Simulation summary

Mg2AlInP2O10 [P21]
functional: PBE
remark: doubtful: it includes the strain energy of another functional's geometry
energy of mixing from MgAlPO5 and MgInPO5 in the P21/c structure: 13.43 meV/atom